Compound, Case, Method, A_iso(¹³C) [MHz], Anisotropic ¹³C HFC A_aniso (A∥ = A_iso + 2A_aniso) [MHz], Spin density integrated over the atom's Voronoi cell [electrons], Atomic s spin population ρs (PAW sphere) [electrons], PAW-sphere p spin population of the atom [electrons]
4H-silicon carbide, "silicon-site phosphorus adjacent to a silicon monovacancy, 4H polytype, charge -1, spin 1, on the hexagonal site of Si and the quasi-cubic site of Si, about Cs symmetry, nucleus: C with 3 Si at 1.82 Å, 3.32 Å from the atom with the most spin", HSE06, 62.1, 19.1, 0.439, 0.024, 0.220